compound; case; theory; remark; mean electrostatic potential at layer 2's atoms minus layer 1's (from the bottom) [mV]; mean electrostatic potential at layer 3's atoms minus layer 2's (from the bottom) [mV]; mean electrostatic potential at layer 4's atoms minus layer 3's (from the bottom) [mV]; mean electrostatic potential at layer 5's atoms minus layer 4's (from the bottom) [mV]
5-layer stack of InSe in AbbA CaaC AbbA BccB CaaC stacking; sites lettered from the bottom, anions in capitals; rev-vdW-DF2; not checked against measurements; 33.4; -5.8; -9.3; -29.0